Computed values

## BaHfS3 (Pnma), temperature: 100
DFT-PBEsol results
κ_L along the c axis at 100 K from the phonon BTE with PBEsol: 4.35 W m-1 K-1